First-principles data

| compound | system | functional | length of the H-N bond created by the reaction, measured in the product [Å] |
|---|---|---|---|
| bare TiN(100) | reaction CoCp2 → C10H9Co* + H* (by C-H scission, with the H going to the surface's N; CoCp2 = bis(cyclopentadienyl)cobalt), 1.16 nm² cell | r²SCAN+rVV10 | 1.04 |